{"formula": "RhMnO4", "sg": "#109", "xc": "r²SCAN+U", "B/G": 2.45, "longitudinal speed of sound [km s⁻¹]": 7.73, "shear sound velocity [km s⁻¹]": 3.97, "average speed of sound [km s⁻¹]": 4.45, "θ_Debye [K]": 618, "κL,min [W/(m·K)]": 1.9}